First-principles data

O<sub>4</sub>STe [Ima2] was studied in r²SCAN, where its conduction-band effective mass equals 0.72 m₀. Within HSE, SrAl12O19 [P63/mmc] is found to have a calculated bandgap of 6.55 eV. In the lab, SrAl12O19 (P63/mmc) shows a band gap of 7.6 eV (magnetoplumbite, approximate). Within r2SCAN+U shifted to the HSE06 gap, La<sub>3</sub>O<sub>7</sub>W [P2<sub>1</sub>/m] is found to have a refractive index (589 nm, nearly ⊥ ab plane) of 2.21, a refractive index at 589 nm in a direction 9° from the a axis of 2.29 and a refractive index n along [010] at λ = 589 nm of 2.39. F<sub>6</sub>FrSb [R-3] was studied in r2SCAN shifted to the HSE06 gap + SOC, where its long-wavelength index of refraction equals 1.46, its high-frequency dielectric constant ε<sub>∞</sub> equals 2.12, its real part of the complex refractive index at 589 nm equals 1.46, its birefringence in the long-wavelength limit equals 0.008, its double refraction for 589 nm light equals 0.008 and its Abbe number equals 83. Within r2SCAN+rVV10, Tl3Pu3HfTe8 [R-3m] is found to have a formation energy per atom of -1.01 eV per atom. ordered Mg<sub>0.5</sub>Zn<sub>0.5</sub>Pt [I4/mmm] was studied in r²SCAN, where its principal EFG component V<sub>zz</sub> at the Mg site equals -0.78 ×10²¹ V/m², its magnesium electric field gradient (EFG) asymmetry parameter equals 0.00, its Mg quadrupolar coupling constant C<sub>Q</sub> (absolute value) equals 3.76 MHz, its frequency of the uppermost Mg NQR line equals 1.13 MHz, its principal EFG component V<sub>zz</sub> at the Zn site equals -2.21 ×10²¹ V/m² and its zinc electric field gradient (EFG) asymmetry parameter equals 0.00. Within r²SCAN, Ac<sub>2</sub>InO<sub>6</sub>Tl [P2<sub>1</sub>/c] is found to have a 6s orbital population per Tl atom (occupied states) of 0.7, an occupied Tl 6s band center relative to the valence band maximum of -5.45 eV, a 6p orbital population per Tl atom (occupied states) of 0.7, an occupied Tl 6p band center relative to the valence band maximum of -2.65 eV, a 5s orbital population per In atom (occupied states) of 0.5 and an occupied In 5s band center relative to the valence band maximum of -4.64 eV. InRh<sub>4</sub>Zn<sub>2</sub>Zr [P4/mmm] was studied in r²SCAN, where its 4d orbital population per Zr atom (occupied states) equals 2.9, its occupied Zr 4d band center relative to the Fermi level equals -3.07 eV, its 4d orbital population per Rh atom (occupied states) equals 8.5, its occupied Rh 4d band center relative to the Fermi level equals -2.44 eV, its 3d orbital population per Zn atom (occupied states) equals 10 and its occupied Zn 3d band center relative to the Fermi level equals -7.05 eV. Within r2SCAN+U, Bi2InCrO6 [P21/c] is found to have an effective density of states for holes at T = 300 K of 6.7e+19 cm⁻³, an E(VB) − E(VB−1) in the spin channel of the valence-band maximum of 0.13 eV and an energy separation between the spin-up and spin-down valence-band maxima of 0.59 eV. Ag<sub>2</sub>O<sub>2</sub>Pb [C2/c] was studied in r²SCAN, where its electron DOS effective mass equals 0.56 m₀, its effective density of states at the conduction band edge at 300 K equals 1e+19 cm⁻³, its energy difference between the first and second conduction bands equals 0.58 eV, its m<sub>h</sub>* equals 1.1 m₀, its density of states effective mass of holes equals 3.0 m₀ and its effective density of states for holes at T = 300 K equals 1.3e+20 cm⁻³. WCr3 [Fm-3m] was studied in r²SCAN, where its net magnetic moment μ equals 0.01 μB/atom. La<sub>3</sub>Ni<sub>6</sub>Sb<sub>5</sub> [Pmmn] was studied in r²SCAN, where its mean atomic volume equals 20.3 A^3/atom.